Computed values

compound, space group, theory, result
Ti2Co2In, "Cmmm, orthorhombic", r2SCAN, average Bader volume of Ti 10.8 Å3; average Bader volume of Co 15.5 Å3; average Bader volume of In 24.7 Å3
C13H16AgBrN2, P-1, r2SCAN+rVV10, average Bader volume of Ag 25.2 Å3; average Bader volume of C 10.3 Å3; average Bader volume of N 11.0 Å3; average Bader volume of H 6.7 Å3; average Bader volume of Br 37.6 Å3
V2Cu, "P2_1/m, monoclinic", r2SCAN, average Bader volume of V 12.2 Å3; average Bader volume of Cu 13.9 Å3
YAg6Al6, "Immm, orthorhombic", r2SCAN, average Bader volume of Y 17.0 Å3; average Bader volume of Ag 20.9 Å3; average Bader volume of Al 14.5 Å3
NiPt5, "C2/m, monoclinic", r2SCAN, average Bader volume of Ni 10.1 Å3; average Bader volume of Pt 15.7 Å3
C9H4BrNS3, "C2/c, monoclinic", r2SCAN+rVV10, average Bader volume of C 10.8 Å3; average Bader volume of H 6.3 Å3; average Bader volume of N 22.9 Å3; average Bader volume of S 25.0 Å3; average Bader volume of Br 33.3 Å3
Mo2FePt, "P4/mmm, tetragonal", r2SCAN, average Bader volume of Mo 14.0 Å3; average Bader volume of Fe 11.8 Å3; average Bader volume of Pt 17.4 Å3
Ca2GaSbO6, P21/c, r2SCAN, average Bader volume of Ca 11.2 Å3; average Bader volume of Ga 6.9 Å3; average Bader volume of Sb 8.7 Å3; average Bader volume of O 12.7 Å3
Fe2Pd8As, C2/m, r2SCAN, average Bader volume of Fe 10.6 Å3; average Bader volume of Pd 15.7 Å3; average Bader volume of As 14.8 Å3
Bi16O25, I-42m, r2SCAN, average Bader volume of Bi 20.0 Å3; average Bader volume of O 14.5 Å3
PrFeGe2O7, "P2_1/c, monoclinic", r2SCAN+U, average Bader volume of Pr 16.4 Å3; average Bader volume of Fe 8.7 Å3; average Bader volume of Ge 7.9 Å3; average Bader volume of O 14.2 Å3
Pb2As3O6Cl, "Pnma, orthorhombic", r2SCAN+rVV10, average Bader volume of Pb 22.7 Å3; average Bader volume of As 17.1 Å3; average Bader volume of O 14.1 Å3; average Bader volume of Cl 28.8 Å3
LaZnBi2, "P4/nmm, tetragonal", r2SCAN+rVV10, average Bader volume of La 23.9 Å3; average Bader volume of Zn 18.3 Å3; average Bader volume of Bi 34.3 Å3
Ba6Sr2Au, "Fm-3m, cubic", r2SCAN, average Bader volume of Ba 51.8 Å3; average Bader volume of Sr 87.5 Å3; average Bader volume of Au 49.9 Å3
β-K2SO4-type caesium tetrachlorozincate, -, r2SCAN+rVV10, average Bader volume of Cs 37.9 Å3; average Bader volume of Zn 12.3 Å3; average Bader volume of Cl 34.0 Å3
Mo3Cr5, "Cmmm, orthorhombic", r2SCAN, average Bader volume of Mo 15.5 Å3; average Bader volume of Cr 13.5 Å3
NaLa2AgSe4, "P2/m, monoclinic", r2SCAN+rVV10, average Bader volume of Na 9.3 Å3; average Bader volume of Ag 21.4 Å3; average Bader volume of La 21.8 Å3; average Bader volume of Se 34.8 Å3
LaRu2B2, "I4/mmm, tetragonal", r2SCAN, average Bader volume of La 21.8 Å3; average Bader volume of Ru 17.8 Å3; average Bader volume of B 11.5 Å3
KMnScTe3, "Cmcm, orthorhombic", r2SCAN+rVV10, average Bader volume of K 22.1 Å3; average Bader volume of Mn 15.3 Å3; average Bader volume of Sc 12.0 Å3; average Bader volume of Te 45.0 Å3
ZrNb2V9, "R-3m, rhombohedral", r2SCAN, average Bader volume of Zr 15.1 Å3; average Bader volume of Nb 18.2 Å3; average Bader volume of V 14.7 Å3
CaTiN2, "Pna2_1, orthorhombic", r2SCAN, average Bader volume of Ca 13.1 Å3; average Bader volume of Ti 8.8 Å3; average Bader volume of N 18.4 Å3
PtSi3P2, P1, r2SCAN, average Bader volume of Pt 23.0 Å3; average Bader volume of Si 11.6 Å3; average Bader volume of P 22.5 Å3
CsNa3Hg, "P2_1/m, monoclinic", r2SCAN, average Bader volume of Cs 56.0 Å3; average Bader volume of Na 26.0 Å3; average Bader volume of Hg 80.8 Å3
V2Ru5Ir, "Cm, monoclinic", r2SCAN, average Bader volume of V 9.2 Å3; average Bader volume of Ru 14.7 Å3; average Bader volume of Ir 16.2 Å3
LaAg4In2, "I4/mmm, tetragonal", r2SCAN, average Bader volume of La 23.0 Å3; average Bader volume of Ag 21.3 Å3; average Bader volume of In 20.6 Å3
Pd5SbTe, "P4/mmm, tetragonal", r2SCAN, average Bader volume of Pd 17.3 Å3; average Bader volume of Sb 18.0 Å3; average Bader volume of Te 20.7 Å3
Ba3Zn4Sn2, "C2/m, monoclinic", r2SCAN, average Bader volume of Ba 30.1 Å3; average Bader volume of Zn 26.5 Å3; average Bader volume of Sn 40.2 Å3
BaAlBi2, "Cmcm, orthorhombic", r2SCAN+rVV10, average Bader volume of Ba 30.8 Å3; average Bader volume of Al 15.8 Å3; average Bader volume of Bi 43.7 Å3
LaYRh2, "Amm2, orthorhombic", r2SCAN, average Bader volume of La 21.6 Å3; average Bader volume of Y 16.1 Å3; average Bader volume of Rh 25.7 Å3
CaY3Pt4, Pm, r2SCAN, average Bader volume of Ca 13.2 Å3; average Bader volume of Y 15.3 Å3; average Bader volume of Pt 29.7 Å3
CsMgCrCl6, "P312, trigonal", r2SCAN+U+rVV10, average Bader volume of Cs 38.4 Å3; average Bader volume of Mg 5.4 Å3; average Bader volume of Cr 9.1 Å3; average Bader volume of Cl 30.8 Å3
Ba2Pd6SnGe, "C2/m, monoclinic", r2SCAN, average Bader volume of Ba 27.0 Å3; average Bader volume of Pd 22.4 Å3; average Bader volume of Sn 23.3 Å3; average Bader volume of Ge 17.7 Å3